Calculated properties

Calculations on NaSrMnBr5 (C2/c, No. 15) with HSE yield a calculated VBM–CBM gap of 4.91 eV. Calculations on Ni2AuSn2Sb2 (R-3m, No. 166) with r²SCAN yield an average Ni Bader charge of -0.26 e, an average Au Bader charge of -0.82 e, an average Sn Bader charge of 0.57 e and an average Sb Bader charge of 0.10 e.